- PbBa2O3 (P-1), ion: Li, by: interstitial, directions: 1: r²SCAN (on a learned potential's structures, which DFT didn't relax again where its forces were small, with any size correction from that potential's own relaxations) interstitial Li migration barrier along the lowest-energy path 0.824 eV
- orthorhombic ZnSiN2 (Pna21), ion: Li, by: interstitial, directions: 1: r²SCAN (on a learned potential's structures, which DFT didn't relax again where its forces were small, with any size correction from that potential's own relaxations) interstitial Li migration barrier along the lowest-energy path 1.053 eV
- euclase (BeAlSiO5H), ion: Li, by: interstitial, directions: 1: r²SCAN (on a learned potential's structures, which DFT didn't relax again where its forces were small, with any size correction from that potential's own relaxations) interstitial Li migration barrier along the lowest-energy path 0.55 eV
- K2Te2O5 (P21/c), ion: Li, by: interstitial, directions: 1: r²SCAN (on a learned potential's structures, which DFT didn't relax again where its forces were small, with any size correction from that potential's own relaxations) interstitial Li migration barrier along the lowest-energy path 0.47 eV